DFT results

Rb7KH2Cl2Br4 in Cm
functional: DFT-LDA
remark: doubtful: it includes the strain energy of another functional's geometry
mixing energy relative to K4HClBr2 and Rb4HClBr2 in the P2/m structure: 2.808 meV per atom